Computed values

LiZn₅BeAl₃As₂S₈ [P1]
functional: DFT-r2SCAN
bulk elastic modulus: 70 GPa

Li₂Zr₅N₆ [R3̄m]
functional: DFT-r2SCAN
bulk elastic modulus: 202 GPa

Cd₃Si₂Se₆ [P3̄1c]
functional: r²SCAN+rVV10
bulk elastic modulus: 44 GPa

copper aluminum telluride [Pmc2₁]
functional: DFT-r2SCAN
bulk elastic modulus: 56 GPa

Mg₃Ni₄MnO₈ [I4/mmm]
functional: r²SCAN+U
bulk elastic modulus: 187 GPa

Pd₅Hg [Cm]
functional: DFT (LDA)
bulk elastic modulus: 205 GPa

Ni₇Ge₃ [C2/c]
functional: DFT-r2SCAN
bulk elastic modulus: 180 GPa

BaSc₈Sn₂Te₈ [P2/m]
functional: DFT-r2SCAN
bulk elastic modulus: 47 GPa